Simulation summary

According to optB88-vdW, a freestanding sheet of OSe2Y2 has a conduction band minimum below the vacuum level of 4.84 eV. According to DFT (LDA), MgMnTe2 (P-3m1) (remark: not the ground state; doubtful; without LO-TO splitting) has a maximum zone-center phonon frequency (no LO-TO splitting) of 271 cm-1.